Computed values

1. Cl-terminated (-111) surface of monoclinic HfO2 with 9.2 Cl atoms per nm², reaction Hf(OiPr)3* + Cl* → Hf vacancy + HfCl(OiPr)3(g) at a top Hf atom (originally bonded to 4 O and 3 Cl), simulation cell with a 1.31 nm² cross-section parallel to the surface: RPBE//r²SCAN+rVV10 (remark: not checked against measurements; includes the strain of a crowded layer; may include a rearrangement of the surface) desorption energy (E_des) of the etch product -0.64 eV